We ran r2SCAN+U on MnGa2O4 (space group Fd-3m) and found that its energy of formation is -2.17 eV/atom.
When PrMn2Sb3O12 (space group #143) is calculated with r2SCAN+U, the energy of formation is -2.07 eV/atom.
When TiV6Ge6 (space group #191) is calculated with r²SCAN, the energy of formation is -0.41 eV/atom.
We ran GGA-PBE on DyPd2Sb (space group #194) and found that its energy of formation is -0.88 eV/atom.
We ran r2SCAN+rVV10 on TlBe2F5 (space group P31m) and found that its energy of formation is -3.13 eV/atom.
We ran GGA-PBE on Na3ScCl6 (space group #14) and found that its energy of formation is -1.98 eV/atom.
When SmSI (space group #29) is calculated with GGA-PBE, the energy of formation is -1.77 eV/atom.
We ran r²SCAN on CoNiAl2 (space group #123) (NSP calculation) and found that its energy of formation is -0.58 eV/atom.
When K4Mn3FeTe8 (space group #5) is calculated with r²SCAN, the energy of formation is -0.69 eV/atom.
When skutterudite CeRu4Sb12 is calculated with r²SCAN, the energy of formation is -0.40 eV/atom.
We ran r2SCAN+rVV10 on TlLuBi2O4I2 (space group #123) and found that its energy of formation is -1.83 eV/atom.
When orthorhombic CaFeO3 is calculated with r2SCAN+rVV10, the energy of formation is -2.34 eV/atom.
We ran r²SCAN on Ba3TiWO8 (space group R3m) and found that its energy of formation is -3.08 eV/atom.
We ran r2SCAN+rVV10 on Na3PaSe4 (space group #217) and found that its energy of formation is -1.51 eV/atom.
We ran r2SCAN0 on BaPbF6 (space group #166) and found that its energy of formation is -3.00 eV/atom.
We ran r2SCAN+rVV10 on Cs2Se2 (space group #55) and found that its energy of formation is -1.18 eV/atom.
When AgBeBO3 (space group P1) is calculated with r2SCAN+rVV10, the energy of formation is -2.04 eV/atom.
As measured, RbO2 (tetragonal CaC2 type, I4/mmm) has a formation enthalpy of -285 kJ/mol (298 K). We ran GGA-PBE on tetragonal RbO2 and found that its energy of formation is -0.85 eV/atom.
When NaBeSb (space group #194) is calculated with r2SCAN+rVV10, the energy of formation is -0.29 eV/atom.
When ZnMn2Cl6 (space group #58) is calculated with r2SCAN+U+rVV10, the energy of formation is -1.51 eV/atom.
Measurements on Tl2O (R-3m) find a formation enthalpy of -178.7 kJ/mol, or -0.6174 eV/atom (298 K). We ran r2SCAN+rVV10 on Tl2O (space group #186) and found that its energy of formation is -0.68 eV/atom.
We ran r2SCAN+rVV10 on TlCd2AuTe3 (space group P63/mmc) and found that its energy of formation is -0.30 eV/atom.
In the lab, TiNi3 (hexagonal, P63/mmc) shows a formation enthalpy of -139.3 kJ/mol (298 K). We ran r²SCAN on TiNi3 (space group #194) and found that its energy of formation is -0.45 eV/atom.
We ran r²SCAN on CrRuSbO6 (space group #102) and found that its energy of formation is -1.70 eV/atom.
When InTaS3I (space group #4) is calculated with r2SCAN+rVV10, the energy of formation is -0.91 eV/atom.
When Li3Y2P3 (space group R-3m) is calculated with r2SCAN+rVV10, the energy of formation is -1.34 eV/atom.
We ran r²SCAN on Ti3Mn2 (space group #139) and found that its energy of formation is -0.08 eV/atom.
When Zr5CuSb3 (space group P63/mcm) is calculated with r2SCAN+rVV10, the energy of formation is -0.80 eV/atom.
We ran r²SCAN on LiFe6PtN2 (space group #71) and found that its energy of formation is -0.19 eV/atom.
We ran r2SCAN+rVV10 on RaAl2Te4 (space group #97) and found that its energy of formation is -1.03 eV/atom.
When ThSbI (space group F-43m) is calculated with r2SCAN+rVV10, the energy of formation is -0.86 eV/atom.
When Ba3Fe2RhO9 (space group #186) is calculated with r2SCANh, the energy of formation is -2.12 eV/atom.